{"compound": "K2BaIrO5", "space_group": "Immm", "system": "at 2 GPa", "method": "DFT (r2SCAN)", "longest Ir–X distance (X = first-shell neighbor) [Å]": 1.944, "volume strain εV [%]": -2.430}
{"compound": "monoclinic CoPd₂IrGe₈", "space_group": "C2", "system": "external pressure of 9 GPa", "method": "DFT (r2SCAN)", "longest Ir–X distance (X = first-shell neighbor) [Å]": 2.709, "volume strain εV [%]": -5.629}
{"compound": "arsenopyrite-type iridium pernitride", "system": "-1.5% equibiaxial strain in (100)", "method": "hybrid DFT (HSE06)", "longest Ir–X distance (X = first-shell neighbor) [Å]": 2.079, "strain along the (100) plane normal [%]": 0.575}
{"compound": "WIr3Co2", "space_group": "C2/m", "system": "-2.25% uniaxial strain along [001]", "method": "DFT (PBEsol)", "longest Ir–X distance (X = first-shell neighbor) [Å]": 2.731, "average transverse strain [%]": 0.825}
{"compound": "monoclinic NiIr₂Se₄", "space_group": "C2/m", "system": "uniaxial strain ε = -2.4% along [001]", "method": "DFT (r2SCAN)", "longest Ir–X distance (X = first-shell neighbor) [Å]": 2.808}
{"compound": "orthorhombic Ti₆Co₅Ir", "space_group": "Immm", "system": "uniaxial strain ε = -2% along [010]", "method": "DFT (PBEsol)", "longest Ir–X distance (X = first-shell neighbor) [Å]": 2.971, "average transverse strain [%]": 0.710}
{"compound": "V5Ir", "space_group": "Cmmm", "system": "at 6 GPa", "method": "DFT (r2SCAN)", "longest Ir–X distance (X = first-shell neighbor) [Å]": 2.589, "volume strain εV [%]": -2.411}
{"compound": "orthorhombic LaCoIr", "space_group": "Imma", "system": "external pressure of 10 GPa", "method": "DFT (r2SCAN)", "longest Ir–X distance (X = first-shell neighbor) [Å]": 3.042, "volume strain εV [%]": -5.570}
{"compound": "orthorhombic iridium tetrafluoride", "space_group": "Fdd2", "system": "-0.5% equibiaxial strain in (100)", "method": "DFT (r2SCAN)", "longest Ir–X distance (X = first-shell neighbor) [Å]": 2.019, "strain along the (100) plane normal [%]": 0.509}
{"compound": "orthorhombic Ru₂Ir₃Co", "space_group": "Amm2", "system": "uniaxial strain ε = -2% along [100]", "method": "DFT (PBEsol)", "longest Ir–X distance (X = first-shell neighbor) [Å]": 2.773, "average transverse strain [%]": 0.558}
{"compound": "Sc2IrCoGa4", "space_group": "Amm2", "system": "-2% biaxial strain in the (001) plane", "method": "DFT (r2SCAN)", "longest Ir–X distance (X = first-shell neighbor) [Å]": 2.888, "strain along the (001) plane normal [%]": 1.898}
{"compound": "orthorhombic Y₇Ir₂Te₂", "space_group": "Imm2", "method": "DFT (r2SCAN)", "longest Ir–X distance (X = first-shell neighbor) [Å]": 3.094}
{"compound": "orthorhombic Ir₂Co₃PtAl₂", "space_group": "Pmmm", "method": "DFT (r2SCAN)", "longest Ir–X distance (X = first-shell neighbor) [Å]": 2.736}
{"compound": "Sc6CrIr5", "space_group": "Immm", "system": "at 3 GPa", "method": "DFT (r2SCAN)", "longest Ir–X distance (X = first-shell neighbor) [Å]": 2.802, "volume strain εV [%]": -1.796}
{"compound": "monoclinic Mo₂Ir₃Co₃", "space_group": "Pm", "system": "uniaxial strain ε = +1.5% along [100]", "method": "DFT (r2SCAN)", "longest Ir–X distance (X = first-shell neighbor) [Å]": 2.816, "average transverse strain [%]": -0.394}
{"compound": "monoclinic IrNi₅", "space_group": "C2/m", "system": "uniaxial strain ε = -0.8% along [001]", "method": "DFT (PBEsol)", "longest Ir–X distance (X = first-shell neighbor) [Å]": 2.513, "average transverse strain [%]": 0.240}